Calculated properties

CaCoPdGe2 [I-4m2] by DFT (r2SCAN) (remark: metallic, and in good metals electrons carry most of the heat) → K/G 1.91, longitudinal elastic wave velocity (vl) 4.89 km/s, speed of sound (transverse waves) 2.72 km/s, mean sound speed 3.03 km/s, Debye temp. 346 K, κ_min 0.85 W/m·K
Sc2SbO [Pmmn] by DFT (r2SCAN) (remark: metallic, and in good metals electrons carry most of the heat) → K/G 3.12, longitudinal elastic wave velocity (vl) 5.30 km/s, speed of sound (transverse waves) 2.51 km/s, mean sound speed 2.83 km/s, Debye temp. 321 K, κ_min 0.84 W/m·K
ScZn2Ga3 [Cmmm] by DFT (r2SCAN) (remark: metallic, and in good metals electrons carry most of the heat) → K/G 1.66, longitudinal elastic wave velocity (vl) 4.85 km/s, speed of sound (transverse waves) 2.80 km/s, mean sound speed 3.11 km/s, Debye temp. 366 K, κ_min 0.91 W/m·K
GdOs2CP [Cmcm] by DFT (r2SCAN) (remark: metallic, and in good metals electrons carry most of the heat) → K/G 2.76, longitudinal elastic wave velocity (vl) 5.09 km/s, speed of sound (transverse waves) 2.52 km/s, mean sound speed 2.82 km/s, Debye temp. 341 K, κ_min 0.93 W/m·K
Ba3Ge4P6 [P2_1/m] by r2SCAN+rVV10 → K/G 1.69, longitudinal elastic wave velocity (vl) 4.56 km/s, speed of sound (transverse waves) 2.62 km/s, mean sound speed 2.91 km/s, Debye temp. 296 K, κ_min 0.63 W/m·K
Hf6PtSb2 [P-62m] by DFT (r2SCAN) (remark: metallic, and in good metals electrons carry most of the heat) → K/G 1.90, longitudinal elastic wave velocity (vl) 4.21 km/s, speed of sound (transverse waves) 2.34 km/s, mean sound speed 2.61 km/s, Debye temp. 281 K, κ_min 0.65 W/m·K
Ba7La [Fm-3m] by DFT (r2SCAN) (remark: metallic, and in good metals electrons carry most of the heat) → K/G 2.29, longitudinal elastic wave velocity (vl) 2.01 km/s, speed of sound (transverse waves) 1.06 km/s, mean sound speed 1.18 km/s, Debye temp. 89 K, κ_min 0.15 W/m·K
Ba6AsS4 [Cmcm] by r2SCAN+rVV10 (remark: metallic, and in good metals electrons carry most of the heat) → K/G 1.84, longitudinal elastic wave velocity (vl) 3.77 km/s, speed of sound (transverse waves) 2.12 km/s, mean sound speed 2.36 km/s, Debye temp. 215 K, κ_min 0.42 W/m·K
Chevrel phase TmMo6Se8 by DFT (r2SCAN) (remark: metallic, and in good metals electrons carry most of the heat) → K/G 2.13, longitudinal elastic wave velocity (vl) 4.22 km/s, speed of sound (transverse waves) 2.27 km/s, mean sound speed 2.53 km/s, Debye temp. 276 K, κ_min 0.65 W/m·K
C9H10ClNO [P-1] by r2SCAN+rVV10 → K/G 2.47, longitudinal elastic wave velocity (vl) 3.45 km/s, speed of sound (transverse waves) 1.77 km/s, mean sound speed 1.98 km/s, Debye temp. 280 K, κ_min 0.87 W/m·K
Bi25FeO39 [P1] by r2SCAN+U → K/G 1.58, longitudinal elastic wave velocity (vl) 3.14 km/s, speed of sound (transverse waves) 1.84 km/s, mean sound speed 2.04 km/s, Debye temp. 239 K, κ_min 0.58 W/m·K
Y6FeGe2 [P-62m] by DFT (r2SCAN) (remark: metallic, and in good metals electrons carry most of the heat) → K/G 1.63, longitudinal elastic wave velocity (vl) 4.64 km/s, speed of sound (transverse waves) 2.69 km/s, mean sound speed 2.99 km/s, Debye temp. 302 K, κ_min 0.64 W/m·K
NaTl3Cu4Te2O12 [C2/m] by DFT (r2SCAN) → K/G 2.40, longitudinal elastic wave velocity (vl) 3.82 km/s, speed of sound (transverse waves) 1.98 km/s, mean sound speed 2.21 km/s, Debye temp. 273 K, κ_min 0.74 W/m·K
La2InSn2 [P4/mbm] by DFT (r2SCAN) (remark: metallic, and in good metals electrons carry most of the heat) → K/G 2.03, longitudinal elastic wave velocity (vl) 3.59 km/s, speed of sound (transverse waves) 1.96 km/s, mean sound speed 2.18 km/s, Debye temp. 208 K, κ_min 0.43 W/m·K
Ca2YMg6 [P6/mmm] by DFT (r2SCAN) (remark: metallic, and in good metals electrons carry most of the heat) → K/G 1.60, longitudinal elastic wave velocity (vl) 5.34 km/s, speed of sound (transverse waves) 3.11 km/s, mean sound speed 3.45 km/s, Debye temp. 338 K, κ_min 0.70 W/m·K
Y5MgAl4 [P4/mmm] by DFT (r2SCAN) (remark: metallic, and in good metals electrons carry most of the heat) → K/G 1.62, longitudinal elastic wave velocity (vl) 5.29 km/s, speed of sound (transverse waves) 3.08 km/s, mean sound speed 3.41 km/s, Debye temp. 352 K, κ_min 0.76 W/m·K